DFT results

## the reactant complex of the gas-phase ligand exchange RhF6 + In(CH3)3 → Rh(CH3)F5 + In(CH3)2F, quartet
ωB97X-D3(BJ) results
In-F distance (bond that the reaction forms): 2.11 Å
In-F Mayer bond order (bond that the reaction forms): 0.42